When Ba6ZrS8 (space group Fm-3m, No. 225) is calculated with r2SCAN+SOC, the valence spin splitting is 0.00 meV, the valence spin splitting coefficient α is 0.00 eV Å, the conduction split off energy is 0.014 eV, the conduction spin splitting is 0.00 meV and the conduction spin splitting coefficient α is 0.00 eV Å.
When KTeS3 (space group P-1, No. 2) is calculated with r2SCAN+SOC, the valence spin splitting is 0.00 meV, the valence spin splitting coefficient α is 0.00 eV Å, the conduction spin splitting is 0.00 meV and the conduction spin splitting coefficient α is 0.00 eV Å.
When CH3NH3C4H5O6 (space group P1, No. 1) is calculated with r2SCAN+SOC, the valence spin splitting is 0.00 meV and the conduction spin splitting is 0.00 meV.
When Hf3ZrO8 (space group P-1, No. 2) is calculated with r2SCAN+SOC, the valence spin splitting is 0.00 meV, the valence spin splitting coefficient α is 0.00 eV Å, the conduction spin splitting is 0.00 meV and the conduction spin splitting coefficient α is 0.00 eV Å.
We ran r2SCAN+SOC on AgV3O8 (space group P2_1/m, No. 11) and found that its valence spin splitting is 0.00 meV, its valence spin splitting coefficient α is 0.00 eV Å, its conduction spin splitting is 0.00 meV and its conduction spin splitting coefficient α is 0.00 eV Å.
When C2H10Cl2N2 (space group P2_1/c, No. 14) is calculated with r2SCAN+SOC, the valence spin splitting is 0.00 meV, the valence spin splitting coefficient α is 0.00 eV Å, the conduction spin splitting is 0.00 meV and the conduction spin splitting coefficient α is 0.00 eV Å.
When C10H10CdCl2N2S2 (space group C2/c, No. 15) is calculated with r2SCAN+SOC, the valence spin splitting is 0.00 meV, the valence spin splitting coefficient α is 0.00 eV Å, the conduction spin splitting is 0.00 meV and the conduction spin splitting coefficient α is 0.00 eV Å.
When CaGa2GeO6 (space group C2/c) is calculated with r2SCAN+SOC, the valence spin splitting is 0.00 meV, the valence spin splitting coefficient α is 0.00 eV Å, the conduction spin splitting is 0.00 meV and the conduction spin splitting coefficient α is 0.00 eV Å.
When CdAlBr4 (space group P-1, No. 2) is calculated with r2SCAN+SOC, the valence spin splitting is 0.00 meV, the valence spin splitting coefficient α is 0.00 eV Å, the conduction spin splitting is 0.00 meV and the conduction spin splitting coefficient α is 0.00 eV Å.
We ran r2SCAN+SOC on Cs5BrF4 (space group C2/m, No. 12) and found that its valence spin splitting is 0.00 meV, its valence spin splitting coefficient α is 0.00 eV Å, its conduction spin splitting is 0.00 meV and its conduction spin splitting coefficient α is 0.00 eV Å.
We ran r2SCAN+SOC on C16H13IN2S (space group P-1, No. 2) and found that its valence spin splitting is 0.00 meV, its valence spin splitting coefficient α is 0.00 eV Å, its conduction spin splitting is 0.00 meV and its conduction spin splitting coefficient α is 0.00 eV Å.
When Rb2Ag3Cl5 (space group C2/m, No. 12) is calculated with r2SCAN+SOC, the valence spin splitting is 0.00 meV, the valence spin splitting coefficient α is 0.00 eV Å, the conduction spin splitting is 0.00 meV and the conduction spin splitting coefficient α is 0.00 eV Å.
When RbK3S2 (space group Pmc2_1, No. 26) is calculated with r2SCAN+SOC, the valence spin splitting is 0.00 meV and the conduction spin splitting is 0.00 meV.
When (C4H10O2N)Cl·H2O (space group P1, No. 1) is calculated with r2SCAN+SOC, the valence spin splitting is 22 meV, the valence spin splitting coefficient α is 0.08 eV Å and the conduction spin splitting is 1 meV.
When LiNb(PO4)2 (space group C2/m, No. 12) is calculated with r2SCAN+SOC, the valence spin splitting is 0.00 meV, the valence spin splitting coefficient α is 0.00 eV Å, the conduction spin splitting is 0.00 meV and the conduction spin splitting coefficient α is 0.00 eV Å.
When K4CaBr6 (space group R-3c, No. 167) is calculated with r2SCAN+SOC, the valence spin splitting is 0.00 meV, the valence spin splitting coefficient α is 0.00 eV Å, the conduction spin splitting is 0.00 meV and the conduction spin splitting coefficient α is 0.00 eV Å.
We ran r2SCAN+SOC on Bi2O2S (space group P-3m1) and found that its valence spin splitting is 0.00 meV, its valence spin splitting coefficient α is 0.00 eV Å, its conduction spin splitting is 0.00 meV and its conduction spin splitting coefficient α is 0.00 eV Å.
We ran r2SCAN+SOC on Ba2Pa(SH)S4 (space group Cmc2_1, No. 36) and found that its valence spin splitting is 0.00 meV and its conduction spin splitting is 0.00 meV.
When monoclinic silicon pyrophosphate is calculated with r2SCAN+SOC, the valence spin splitting is 0.00 meV, the valence spin splitting coefficient α is 0.00 eV Å, the conduction spin splitting is 0.00 meV and the conduction spin splitting coefficient α is 0.00 eV Å.
When VO(AsO4) (vanadyl arsenate) (space group Pnma, No. 62) is calculated with r2SCAN+SOC, the valence spin splitting is 0.00 meV, the valence spin splitting coefficient α is 0.00 eV Å, the conduction spin splitting is 0.00 meV and the conduction spin splitting coefficient α is 0.00 eV Å.
When AgPS2 (space group R-3, No. 148) is calculated with r2SCAN+SOC, the valence spin splitting is 0.00 meV, the valence spin splitting coefficient α is 0.00 eV Å, the conduction spin splitting is 0.00 meV and the conduction spin splitting coefficient α is 0.00 eV Å.
When Ca8AuSb5 (space group I-4, No. 82) is calculated with r2SCAN+SOC, the valence spin splitting is 0.00 meV, the valence spin splitting coefficient α is 0.07 eV Å and the conduction spin splitting is 350 meV.
We ran r2SCAN+SOC on K2ZrAs2S6 (space group P-3, No. 147) and found that its valence spin splitting is 0.00 meV, its valence spin splitting coefficient α is 0.00 eV Å, its conduction spin splitting is 0.00 meV and its conduction spin splitting coefficient α is 0.00 eV Å.
We ran r2SCAN+SOC on Sr3BiAs (space group Pmmn, No. 59) and found that its valence spin splitting is 0.00 meV, its valence spin splitting coefficient α is 0.00 eV Å, its conduction spin splitting is 0.00 meV and its conduction spin splitting coefficient α is 0.00 eV Å.
When Pb5Ti5O14 (space group P1) is calculated with r2SCAN+SOC, the valence spin splitting is 18 meV and the conduction spin splitting is 2 meV.
We ran r2SCAN+SOC on K2PbO2 (potassium plumbite) (space group P-1, No. 2) and found that its valence spin splitting is 0.00 meV, its valence spin splitting coefficient α is 0.00 eV Å, its conduction spin splitting is 0.00 meV and its conduction spin splitting coefficient α is 0.00 eV Å.
When Rb3KW2S8 (space group P-3m1) is calculated with r2SCAN+SOC, the valence spin splitting is 0.00 meV, the valence spin splitting coefficient α is 0.00 eV Å, the conduction spin splitting is 0.00 meV and the conduction spin splitting coefficient α is 0.00 eV Å.
When Ag3TaBr2Cl6 (space group C2/m) is calculated with r2SCAN+SOC, the valence spin splitting is 0.00 meV, the valence spin splitting coefficient α is 0.00 eV Å, the conduction spin splitting is 0.00 meV and the conduction spin splitting coefficient α is 0.00 eV Å.
When CaMgSn (space group P21/m) is calculated with r2SCAN+SOC, the valence spin splitting is 0.00 meV, the valence spin splitting coefficient α is 0.00 eV Å, the conduction spin splitting is 0.00 meV and the conduction spin splitting coefficient α is 0.00 eV Å.
We ran r2SCAN+SOC on GaSnCl3 (space group R-3, No. 148) and found that its valence spin splitting is 0.00 meV, its valence spin splitting coefficient α is 0.00 eV Å, its conduction spin splitting is 0.00 meV and its conduction spin splitting coefficient α is 0.00 eV Å.
When C6H10Cl2N2 (space group P-1) is calculated with r2SCAN+SOC, the valence spin splitting is 0.00 meV, the valence spin splitting coefficient α is 0.00 eV Å, the conduction spin splitting is 0.00 meV and the conduction spin splitting coefficient α is 0.00 eV Å.
When C8H12FNO4S (space group P-1, No. 2) is calculated with r2SCAN+SOC, the valence spin splitting is 0.00 meV, the valence spin splitting coefficient α is 0.00 eV Å, the conduction spin splitting is 0.00 meV and the conduction spin splitting coefficient α is 0.00 eV Å.